DFT results

## Cd2PtSSe2 (space group P-3m1)
HSE12s results
calculated electronic band gap: 0.00 eV

## Rb2NbBr2I4 (space group C2/m), +0.5% uniaxial strain along [100]
r²SCAN results
electronic DOS in a window of about ±0.2 eV centered on the Fermi energy: 1.008 states/eV per atom

## NbAu (space group P4/mmm)
HSE06 results
bulk modulus B: 195 GPa

## chalcopyrite CuGaTe2 (space group I-42d)
PET-OMAD-S+D3(BJ) (machine-learned potential) results
average volume per atom: 25.9 A^3/atom